Calculated properties

[hybrid DFT (HSE06)] TiF₃ (titanium trifluoride) [#65]: optical permittivity ε_opt = 2.20, refractive index n = 1.48, linear birefringence = 0.001, sub-gap reflectivity R = 0.038, electronic polarizability α_e = 4.19 Å³ per formula unit